First-principles data

r²SCAN+D3(BJ) predicts that the V_Hf^0 defect (next to 6 Se) in Hf3Zr2S6Se4 (space group P3m1) (45-atom cell) has a mean outward shift of the defect site's first shell of neighbours of -0.121 Å and a largest shift of a host atom of 0.127 Å.
DFT-r2SCAN predicts that SrZn2 (space group P6_3/mmc) has a density of states within about 0.4 eV of the Fermi level of 0.477 states/eV per atom.
HISS predicts that a (100)-oriented slab of ScGeO (about 7 Å thick (on the ordered crystal's own axes), with Bi for the outermost Sc) has a density of states within about 0.2 eV of the Fermi level of 0.170 states/eV per atom.
DFT-PBEsol gives the V_Ru^0 defect in MoRuIrO6 (space group P3m1) (36-atom cell, from the pure elements) a defect formation energy of 0.88 eV.
DFT (LDA) predicts that WIrRhAl (space group I4/mmm) has a volume of 13.7 Å³ per atom.
DFT-r2SCAN predicts that the (110) surface plane of TaMn2Ge (space group Fm-3m) (10.4 Å film) has a surface energy of 1.56 J/m².
DFT-r2SCAN gives the Be_Mg defect in Li2MgCdBi2 (space group P-4m2) (1 in 4) a lattice constant a of 4.777 Å, a lattice constant c of 6.726 Å, a mean distance from the doped site to its 4 nearest neighbours of 2.733 Å and a change in volume per atom of -3.091 %.
DFT-PBEsol predicts that InGa4P3As2 (space group Imm2) has a calculated band gap of 0.88 eV.
DFT-HSE06 gives Sc2Co3Ga (space group P6_3/mmc) (remark: doubtful: the cells may be in different spin or electronic states, so their differences needn't come from the stated change) a density of states within about 0.4 eV of the Fermi level of 0.551 states/eV per atom.
r²SCAN+D3(BJ) predicts that a two-dimensional crystal of Ta2W2S7Se (space group Cm) (1 layer) has a mean distance to the nearest neighbour of 2.435 Å, a height between the outermost atoms of 3.353 Å, a lattice constant a of 3.264 Å and a lattice constant b of 11.31 Å.
r²SCAN-L gives SrMgCu2Si2 (space group P-3m1) a density of states within about 0.4 eV of the Fermi level of 0.408 states/eV per atom.
PET-MAD-S 1.6 (machine-learned potential) gives BaCu4P2 (space group R-3m) a lowest optical phonon at the zone centre (negative if imaginary) of 70.06 cm⁻¹.
HSE06+D3(BJ) gives the Se_Sb^0 defect (site 1 of 2) in Sb2SnSe5 (space group P1) (32-atom cell, from the pure elements) (remark: doubtful: it includes the strain energy of another functional's geometry) a defect formation energy of 1.47 eV.
DFT-HSE06 gives the (101) surface plane of Y5Sn3 (space group I4/mcm) (5.4 Å film) a work function of 3.37 eV.
PET-OMAD-S (machine-learned potential) predicts that Zr2CuZn6 (space group P-3m1) has a lowest optical phonon at the zone centre (negative if imaginary) of 89.23 cm⁻¹.
optPBE-vdW predicts that the (001) surface plane of Mn3Co2 (space group C2/c) (11.7 Å film) (remark: doubtful) has a net moment of 0.58 μB per atom.